1. tetragonal WFePt2 intermetallic (space group P4/mmm): DFT (r2SCAN) ΔEf -0.28 eV/atom
2. tetragonal Al3InP2As2 (space group P-4m2), neutral arsenic antisite on the phosphorus site (AsP), 32-atom simulation cell, with respect to the elemental phases: DFT (PBEsol) formation energy 0.24 eV
3. tetragonal magnesium indium aluminum telluride (MgInAlTe4) (space group I-4): DFT (LDA) computed widest gap in the density of states around EF 1.400 eV, computed E_LUMO − E_HOMO 1.400 eV
4. cubic rubidium cobalt fluoride (Rb2CoF6) (space group Fm-3m): DFT (PBEsol) DOS within ~0.4 eV of EF 0.478 states/eV per atom, spin polarisation near the Fermi level -94.36 %, highest spin magnetic moment among all atomic sites 0.801 μ_B